Simulation summary

DFT (PBE) predicts that the (11-20) surface of GaAlAsSb (P3m1) (6.3 Å film) has a calculated smallest direct gap of 0.926 eV.
HSE06@PBE gives PdCs<sub>2</sub>I<sub>6</sub>(100) surface (I4/mmm) (film 8.9 angstroms in thickness) a calculated smallest direct gap of 1.652 eV.
HSE06 hybrid DFT predicts that the (10-10) surface of CdZnS2 (P63mc) (10.4 Å film) has a calculated smallest direct gap of 2.212 eV.
vdW-DF-C09 predicts that HfSnO$_4$ (Pnc2, orthorhombic) has a calculated smallest direct gap of 2.890 eV.